Sr2AgP (R-3m) was studied in rVV10, where its electron band mass equals 0.24 m_0.
Within HLE17, Zn$_2$CdMgS$_4$ (P-42m) is found to have an electron band mass of 0.26 m_0.